r2SCAN meta-GGA predicts that Li<sub>8</sub>TiS<sub>6</sub> (P6<sub>3</sub>cm, hexagonal) has a density of 1.80 g/cm^3, a ΔE vs. competing phases of 19 meV/atom and a cohesive energy of the solid of 3.84 eV atom⁻¹.

r2SCAN meta-GGA gives LiScRuGe (F-43m, cubic) a density of 6.30 g/cm^3, a ΔE vs. competing phases of 181 meV/atom, a cohesive energy of the solid of 4.42 eV atom⁻¹ and a DOS at the Fermi level of 0.71 per eV per atom.

r2SCAN meta-GGA predicts that ThGeSe (I4/mmm, tetragonal) has a density of 8.76 g/cm^3, a ΔE vs. competing phases of -103 meV/atom, a cohesive energy of the solid of 5.57 eV atom⁻¹ and a DOS at the Fermi level of 0.16 per eV per atom. When ThGeSe (phase not stated) is measured, the density is 8.91 g/cm³ (tetragonal, calculated from lattice parameters).

r2SCAN meta-GGA gives double perovskite lanthanum zinc titanate a density of 6.54 g/cm^3, a ΔE vs. competing phases of -2 meV/atom and a cohesive energy of the solid of 6.38 eV atom⁻¹.